First-principles data

[r²SCAN+rVV10] TlCdI3 [Cmcm]: net moment = 0.00 μB per atom
[r²SCAN+rVV10] KAg2Br3 [Immm]: net moment = 0.00 μB per atom